Calculated properties

Y3Fe2B2N3 (I4/mmm), antiferromagnetic order between adjacent (101) planes by DFT (r2SCAN) => density of states within about 0.2 eV of the Fermi level 0.391 states/eV per atom, largest spin moment on one atom 1.603 μB, energy relative to the ferromagnetic start 285.7 meV per Fe atom
Ta5Al (C2/m), at a pressure of 3 GPa by DFT (PBEsol) => density of states within about 0.2 eV of the Fermi level 0.797 states/eV per atom
V6Ga2C (I4/mmm), (100)-plane biaxial strain: +0.75% by BEEF-vdW (remark: doubtful: the cells may differ in a second way, such as a distortion that only some of them made, so their differences needn't come from the stated change) => density of states within about 0.2 eV of the Fermi level 0.785 states/eV per atom
LaY3Ag2 (P4/mmm), uniaxially strained by +2.4% along [110] by r2SCAN+SOC => density of states within about 0.2 eV of the Fermi level 1.045 states/eV per atom, energy relative to the unstrained cell 2.895 meV/atom, uniaxial stress, positive in tension 1.373 GPa